First-principles data

We ran r2SCAN+rVV10 on Mo<sub>2</sub>Se<sub>3</sub>Te<sub>5</sub>W<sub>2</sub> (space group P3m1, trigonal) and found that its calculated largest E<sub>g</sub> near the Fermi energy is 0.222 eV and its calculated HOMO-LUMO gap is 0.222 eV. We ran PBE0@PBE on a S substitutional on Se (S<sub>Se</sub>) (site 1 of 5) in ordered CdSe<sub>0.625</sub>Te<sub>0.375</sub> (space group Cm, monoclinic) (1 in 10) and found that its calculated largest E<sub>g</sub> near the Fermi energy is 1.644 eV and its calculated HOMO-LUMO gap is 1.644 eV. We ran HSE03 on a Br substitutional on S (Br<sub>S</sub>) in a sheet of GeS (1 in 16) and found that its calculated largest E<sub>g</sub> near the Fermi energy is 1.107 eV, its calculated HOMO-LUMO gap is 0.000 eV and its largest atomic spin magnetic moment is 0.112 μ_B. We ran PBE+D3(BJ) on ordered InSe<sub>0.5</sub>S<sub>0.5</sub> (space group P-3m1, trigonal) (under -1.5% of biaxial strain in the (0001) plane) and found that its calculated largest E<sub>g</sub> near the Fermi energy is 0.823 eV and its calculated HOMO-LUMO gap is 0.823 eV. When S substituting for F in GaF3 (space group R-3c) (4.17% S) is calculated with PBE (remark: doubtful), the calculated largest E<sub>g</sub> near the Fermi energy is 1.459 eV. Measurements on undoped GaF3 (rhombohedral, R-3c) find a band gap of 9.6 eV. We ran PBEsol on neutral antisite Ga on the Sc sublattice (Ga<sub>Sc</sub>) in AlGaInO<sub>6</sub>Sc (space group R3, rhombohedral) (40-atom cell) and found that its calculated largest E<sub>g</sub> near the Fermi energy is 2.862 eV and its calculated HOMO-LUMO gap is 2.862 eV. When an As substitutional on C (As<sub>C</sub>) (site 4 of 4) in ordered Ge<sub>0.25</sub>Si<sub>0.75</sub>C (space group P3m1, trigonal) (1 in 16) is calculated with GFN1-xTB (tight binding), the calculated largest E<sub>g</sub> near the Fermi energy is 0.835 eV and the calculated HOMO-LUMO gap is 0.000 eV. We ran PBE on CaSc2CO2 (space group I4/mmm) and found that its calculated largest E<sub>g</sub> near the Fermi energy is 0.659 eV and its calculated HOMO-LUMO gap is 0.659 eV. When Al<sub>2</sub>GaN<sub>4</sub>Y (space group P-42m, tetragonal) is calculated with PBE0@PBE, the calculated largest E<sub>g</sub> near the Fermi energy is 3.700 eV and the calculated HOMO-LUMO gap is 3.700 eV. When a neutral Li vacancy (V<sub>Li</sub>) (site 5 of 6) in GeLi<sub>6</sub>MoO<sub>8</sub> (space group P2, monoclinic) (32-atom cell) is calculated with SCAN, the calculated largest E<sub>g</sub> near the Fermi energy is 2.790 eV and the calculated HOMO-LUMO gap is 0.000 eV. When a neutral O vacancy (site 2 of 4) in GeHf3O8 (space group C2) (24-atom cell) is calculated with HSE06, the calculated largest E<sub>g</sub> near the Fermi energy is 3.144 eV and the calculated HOMO-LUMO gap is 3.079 eV. We ran HSE06 on La3LuO6 (space group Cm) and found that its calculated largest E<sub>g</sub> near the Fermi energy is 5.408 eV and its calculated HOMO-LUMO gap is 5.408 eV.